First-principles data

When an O atom (bonded to 3 Ga; 2.80 Å from the defect) at an O vacancy with one H 2.9 Å away (charge -1; as H on metal; the missing O was bonded to 1 In and 2 Ga; the metals nearest to the vacant site are Ga at 1.4 Å, Ga at 1.6 Å, In at 2.2 Å, Ga at 2.8 Å and Ga at 3.5 Å) in amorphous 2:3:1 indium-gallium-zinc oxide is calculated with r²SCAN (remark: such values missed their lab check; a learned potential made the glass; metals trap two of the electrons, and in HSE06 such forms are almost never as stable as charge +1), the ¹⁷O quadrupole coupling constant (C_Q) is 5.41 MHz and the asymmetry ηQ of the quadrupole coupling tensor is 0.06.